{"compound": "BaCrIO6", "space_group": "P312, trigonal", "method": "DFT-r2SCAN", "basal-plane hole effective mass [m₀]": 10}
{"compound": "Cs2TlTiCl6", "space_group": "P-1, triclinic", "method": "r2SCAN+U+rVV10", "mh* (22° from c) [m₀]": 6.9, "mh at 6° to [100] [m₀]": 7.6, "hole effective mass at 5° from the normal to the ac plane [m₀]": 22}
{"compound": "C14H13CuN5O2", "space_group": "P-1", "method": "r2SCAN+rVV10", "mh at 3° to [100] [m₀]": 2.6, "mh* (3° from c*) [m₀]": 15}
{"compound": "lithium tetraamidoaluminate", "space_group": "P2_1/c, monoclinic", "method": "r2SCAN+rVV10", "hole effective mass along a [m₀]": 5.4, "mh* (⊥ ab plane) [m₀]": 20, "hole effective mass along the b axis [m₀]": 24}
{"compound": "C12H10N10Zn", "space_group": "P-1, triclinic", "method": "r2SCAN+rVV10", "hole effective mass along a direction 25° from [110] [m₀]": 11, "hole effective mass along a direction 8° from [1−10] [m₀]": 18, "mh* (16° from c) [m₀]": 38}
{"compound": "C18H15AgN4O4", "space_group": "P-1, triclinic", "method": "r2SCAN+rVV10", "hole effective mass along a direction 4° from [110] [m₀]": 5.1, "hole effective mass along a direction 18° from [1−11] [m₀]": 17}
{"compound": "Na2PdH4", "space_group": "I4/mmm, tetragonal", "method": "DFT-r2SCAN", "basal-plane hole effective mass [m₀]": 9.5, "effective mass of holes in the c direction [m₀]": 0.88}
{"compound": "LiHgPO4", "space_group": "I-4, tetragonal", "method": "DFT-r2SCAN", "basal-plane hole effective mass [m₀]": 7.1, "effective mass of holes in the c direction [m₀]": 8.3}
{"compound": "Ga2CrSbO8", "space_group": "Cmmm, orthorhombic", "method": "r2SCAN+U", "hole effective mass along the b axis [m₀]": 1.6, "hole effective mass along a [m₀]": 2.0, "effective mass of holes in the c direction [m₀]": 2.1}
{"compound": "wurtzite aluminum phosphide", "space_group": "P6_3mc, hexagonal", "method": "DFT-r2SCAN", "basal-plane hole effective mass [m₀]": 0.85, "effective mass of holes in the c direction [m₀]": 1.3}
{"compound": "RaLaCo2O5", "space_group": "C2/m, monoclinic", "method": "r2SCAN+U", "hole effective mass along a direction 6° from [101] [m₀]": 2.7, "hole effective mass along a direction 7° from [10−1] [m₀]": 12, "hole effective mass along the b axis [m₀]": 18}
{"compound": "Li2Ba3V2O7Cl4", "space_group": "C2/m, monoclinic", "method": "DFT-r2SCAN", "hole effective mass along the b axis [m₀]": 15}